First-principles data

## amorphous SiO2 with 4.1 OH per nm², reaction O-[C4H12NSi]* + Ru(acac)3 → O-Ru(acac)2* + [C4H12NSi]acac (Ru(acac)3 = tris(acetylacetonato)ruthenium) at a full inhibitor layer of bis(dimethylamino)dimethylsilane (bound by SiMe2(NMe2)2 + H* → SiC4H12N* + C2H7N; 2.1 per nm²), 1.45 nm² cell
HSE06-D3(BJ)//r2SCAN+rVV10 results
remark: not checked against measurements; a higher saddle may lie on the way; crowded by its periodic images; one patch of a glass that a learned potential made; the slab has a lower form
activation barrier (from the adsorbed state): 3.84 eV

## 2×1-reconstructed Si(001) with rebonded SB steps, otherwise H-terminated, reaction P(SiH3)3(g) → P(SiH3)2* + SiH3* (dissociative adsorption) at two neighbouring rebonded atoms at a step's foot (bare Si and bare Si), periodic surface cell, 4.73 nm²
rev-vdW-DF2//r2SCAN+rVV10 results
remark: r2SCAN+rVV10 missed its lab check on barriers
activation barrier (from the adsorbed state): 0.11 eV
transition-state energy (relative to the separated reactants): -1.58 eV
reverse barrier: 1.35 eV